a Pbcn HfO2 (010) slab in vacuum (2 cation layers) (clean slab, indexed to a 4.9 × 5.7 × 5.2 Å bulk cell) was studied in HSE06 on r2SCAN+rVV10 geometries (remark: not checked against measurements; the k-mesh can miss a band edge), where its ionisation energy (mean of both faces) equals 8.24 eV, its electron affinity (mean of both faces) equals 2.58 eV and its calculated band gap (counting any surface states) equals 5.66 eV.

Within r2SCAN+rVV10, a t-ZrO2 (100) slab in vacuum (P42/nmc, 8 cation layers) (Miller indices refer to a 3.6 × 3.6 × 5.2 Å cell, 1 O per 37 Å² cell on each surface replaced by 2 F each) (remark: not checked against measurements; it may have no barrier to the lower form; only metastable; the k-mesh can miss a band edge) is found to have an ionisation energy (mean of both faces) of 8.19 eV, an electron affinity (mean of both faces) of 3.62 eV and a calculated band gap (counting any surface states) of 4.58 eV.